First-principles data

In-Ga-O in the amorphous phase (In:Ga at. ratio 3:1), O atom (neighbours Ga at 1.94 Å (which has 6 O), In at 2.06 Å (6 O), In at 2.12 Å (6 O)), defect-free, quenched sample 4, 1 eV broadening, energy scale calibrated to ZnO's measured peak by LAK with a full core hole on r2SCAN geometries (remark: such values missed their lab check; a learned potential made the glass) → onset energy of the oxygen K-edge NEXAFS spectrum at the 0.25 Mb level 531.48 eV, O K-edge absorption centroid position in the 528–548 eV window 538.56 eV, photon energy of the 1st of 4 absorption maxima at the oxygen K edge 533.6 eV, position of the 2nd of 4 oxygen K-edge absorption peaks 535.4 eV, position of the 3rd of 4 oxygen K-edge X-ray absorption peaks 537.6 eV, energy of the 4th of 4 peaks in the oxygen K-edge X-ray absorption spectrum 540.4 eV
low-density a-InGaZnO4 model with ρ = 5.53 g·cm⁻³, O atom (neighbours In at 2.12 Å (which has 4 O), In at 2.13 Å (5 O), In at 2.16 Å (5 O), Zn at 2.29 Å (4 O); 2.56 Å from the defect) at interstitial H (charge -1; as H on metal; nearest metals Zn at 1.6 Å, In at 2.0 Å, Zn at 3.2 Å, Zn at 3.3 Å and In at 3.7 Å) by r²SCAN (remark: such values missed their lab check; a learned potential made the glass; usually not the lowest form at this charge) → ¹⁷O quadrupolar coupling constant C_Q 4.02 MHz, quadrupole asymmetry parameter η 0.59
substitutional Ga at the Ir site 0.6 Å below the Si-terminated IrSi(011) surface, axes b < a < c, Ga relaxes off the site by BEEF-vdW on rescaled rev-vdW-DF2 geometries (remark: the same calculation in rev-vdW-DF2 missed its lab check on pure metals; reference state: a whole plane shifted sideways, so it may depend on the slab's size) → seg. energy (ref. like site at depth 3.5 Å, negative favors this site) -0.67 eV
amorphous Si3N4 surface with 4.3 NH2 nm⁻² and 4.3 NH nm⁻², (2,4-dimethylpentadienyl)(ethylcyclopentadienyl)ruthenium adsorbed on a full inhibitor layer of butanal (bound by butanal → C4H8O*; 0.9 per nm²), 1.16 nm² cell by rev-vdW-DF2//r2SCAN+rVV10 (remark: not checked against measurements; crowded by its periodic images; one patch of a glass that a learned potential made; the slab has a lower form) → ΔE_ads for the molecularly adsorbed state (negative = stable) -0.93 eV
formation of the WO⁺/Cl⁻ ion pair in electron collisions with free WOCl molecules by PBE0-D3(BJ)//ωB97X-D3(BJ) (remark: not checked against measurements) → thermodynamic energy threshold E_thr at 0 K 8.93 eV
gaseous AsH(SiMe3), name: hydrido(trimethylsilyl)arsenic by ωB97M-V//ωB97X-D3(BJ) (remark: not checked against measurements) → adiabatic ionization energy (AIE) including structural rearrangement of the cation 7.35 eV
the gas-phase protolysis MoO2Br2 + HCl → MoO2BrCl + HBr by ωB97X-D3(BJ) → R_Mo–Br (reacting bond in reactant 1) 2.38 angstrom, Mo-Br Mayer BO (reacting bond, reactant 1) 1.03, q(Mo) (Hirshfeld, reactant 1) 0.83 e, bond distance d(H–Cl) (reactant 2, reacting bond) 1.28 angstrom, BO_Mayer(H–Cl) of the reacting bond in reactant 2 0.99
amorphous multicomponent oxide with In, Ga and Zn cations in a mole ratio of 1:1:4, Ga atom (neighbours O at 1.83, 1.83 and 1.85 Å; H at 1.69 Å; nearest metal Zn at 2.91 Å; 1.69 Å from the defect) at an O vacancy holding two H (charge +2; as one H on metal and a hydroxyl; the missing O was bonded to 1 Ga and 2 Zn; nearest metals Ga at 1.8 Å, Zn at 1.9 Å, Zn at 2.9 Å, Ga at 3.3 Å and Zn at 3.4 Å) by HSE06 on r2SCAN geometries (remark: such values missed their lab check; a learned potential made the glass) → gallium-71 quadrupolar coupling C_Q 12.5 MHz, quadrupole asymmetry parameter η 0.40
vertical heterostructure of one MoS2 monolayer on one polar α-In2Se3-type Al2Se3 monolayer, 2×2 on √3×√3 cells, rotated by 30°, the polar layer strained to fit, as the polar layer's dipole switches from away from MoS2 to toward it by r2SCAN+rVV10 (remark: not checked against measurements) → ΔE per unit area 0.32 meV Å⁻², change in the electric potential rise from the lower to the upper vacuum region 3.970 V, Δ[⟨φ⟩(MoS2 atoms) − ⟨φ⟩(polar-layer atoms)] 1.966 V
bare W(110) versus amorphous Si3N4 with 4.3 NH2 and 4.3 NH per nm², initial uptake of bis(cyclopentadienyl)dihydridomolybdenum after the inhibitor bis(dimethylamino)dimethylsilane (100 Pa; a layer with a one-molecule gap in each cell wherever it stays), precursor at 10 Pa by transition-state theory on optB88-vdW//r2SCAN+rVV10 (no better than guessing on published processes) (remark: r2SCAN+rVV10 missed its lab check on sticking probabilities; first steps on ideal surfaces, not a film's selectivity; one patch of a glass that a learned potential made; the slab has a lower form; this approach missed its lab check on selectivity; uptake on W(110) may be too high) → log10(R_W(110)/R_Si3N4) for uptake at 150 °C 18.5, log10(R_W(110)/R_Si3N4) for uptake at 250 °C 16.1, log10(R_W(110)/R_Si3N4) for uptake at 350 °C 14.3
Al-O bond breaking by Cl⁻(aq) in Al2O3 modeled as an Al(OH)2(H2O)-OAl(OH)2(H2O) cluster, 3 further explicit waters, etchant at 1 mol/L, a path on which the metal first binds the new group by PBE0-D3(BJ)/SMD//B3LYP-D4 (remark: this method missed its lab check; the metal has fewer neighbors than in many solids, so may react far more easily than its film; the metal may hold too few waters; ωB97M-V's barriers on metals are below measured ones; forms with a further bridge, which can be much lower, were left out) → maximum Gibbs energy rise from the reactants or any minimum to a later transition state at 25 °C 47.5 kJ/mol, decadic logarithm of the Eyring–Polanyi rate per bond in s⁻¹ at 25 °C with etchant at 1 mol dm⁻³ 4.5
I in place of one Ru atom in the top plane of the Ru(0001) surface, I relaxes off the site by rev-vdW-DF2 (remark: this method missed its lab check on pure metals) → I-for-Ru substitutional energy with μ(I) = E(HI, gas) − ½E(H2, gas) and μ(Ru) = E(solid Ru) per atom -1.11 eV, seg. energy (ref. like site at depth 4.2 Å, negative favors this site) -4.69 eV
3C-SiC [#216], interstitial Cl atom (Cl_i), charge +1, no free-carrier scattering, 1e20 defects/cm³ by HSE06 (partly with r2SCAN force constants) + T-matrix and Boltzmann transport (remark: the same calculation in r2SCAN missed its lab check on dopants that give free carriers; the defect's scattering is probably a little low; from a small supercell, whose images affect the defect strongly) → ⟨τ_ph-def⁻¹⟩ at 2 THz 0.23 ns⁻¹, ⟨τ_ph-def⁻¹⟩ at 3 THz 1.9 ns⁻¹, ⟨τ_ph-def⁻¹⟩ at 4 THz 33 ns⁻¹, ⟨τ_ph-def⁻¹⟩ at 6 THz 72 ns⁻¹, ⟨τ_ph-def⁻¹⟩ at 8 THz 140 ns⁻¹, ⟨τ_ph-def⁻¹⟩ at 12 THz 80 ns⁻¹
aqueous cleavage of the Si-N bond of Si(OSi(OH)3)(OH)2-NHSiH3 (a cluster model of nitride with silica on it) by HF, 3 further explicit waters, etchant at 1 mol/L, associative path by PBE0-D3(BJ)/SMD//B3LYP-D4 (remark: this method missed its lab check; ωB97M-V's Si-N barriers are far below those from measured etch rates) → maximum Gibbs energy rise from the reactants or any minimum to a later transition state at 25 °C 38.2 kJ/mol, decadic logarithm of the Eyring–Polanyi rate per bond in s⁻¹ at 25 °C with etchant at 1 mol dm⁻³ 6.1
gas-phase reaction GaMe2(NMe2) → GaHMe2 + MeN=CH2 by transition-state theory on r2SCAN-D4//PBE0-D3(BJ) (remark: not checked against measurements) → log10 of the high-pressure-limit rate constant in s⁻¹ at 200 °C -3.5, log10 of the high-pressure-limit rate constant in s⁻¹ at 300 °C -0.5, log10 of the high-pressure-limit rate constant in s⁻¹ at 400 °C 1.6
sapphire (Al2O3), oxygen–aluminum divacancy (V_O–V_Al), in its lowest form at each charge by HSE06 (remark: the supercell may bias an open shell's anisotropy; not checked against measurements) → formation energy shift per percent of tensile biaxial (001) strain, q = +1, at E_F = E_V -24 meV/%, lowest slope of formation energy vs. tensile strain among defect orientations, uniaxial stress along [100], charge +1, Fermi level at the valence band maximum -43 meV/%, maximum strain derivative of the defect formation energy over orientations, uniaxial tension along [100], charge state +1, Fermi level at the VBM 21 meV/%